Calculated properties

Formula & System & Functional & Remark & Result \\
\hline
SiH2(NMe2)2 adsorbed on bare α-Al2O3(0001) & molecular adsorption, coverage 0.73 nm⁻² & r2SCAN+rVV10 & partly dissociated, with a bond stretched by over 18%; a bond of the surface opens & length of the shortest adsorbate-to-surface N-Al bond 1.87 Å; length of the shortest adsorbate-to-surface Si-O bond 1.74 Å; largest Δd(Si-N) on adsorption 0.327 Å; largest Δd(C-N) on adsorption 0.031 Å; largest Δd(Si-H) on adsorption -0.011 Å \\
aniline adsorbed on bare AlN(10-10) & molecular adsorption, coverage 1.08 nm⁻² & r2SCAN+rVV10 & - & length of the shortest adsorbate-to-surface N-Al bond 2.03 Å; shortest H-bond length, N-H···N, measured from the adsorbate's H to the acceptor N 1.97 Å; largest Δd(C-N) on adsorption 0.045 Å; largest Δd(N-H) on adsorption 0.042 Å; largest C-C bond length change upon adsorption 0.014 Å \\
CH3NC(CH3)N adsorbed on Al-terminated RuAl(100) & - & rev-vdW-DF2 & the program warned about an electronic state & d(N_ads–Al_surf), shortest 1.94 Å; longest C-N bond length in the adsorbate 1.46 Å; d(C–C) in the adsorbate 1.51 Å \\
tBuNH2 adsorbed on bare NiAl(110) & molecular adsorption, coverage 1.08 nm⁻² & rev-vdW-DF2 & - & length of the shortest adsorbate-to-surface N-Al bond 2.11 Å \\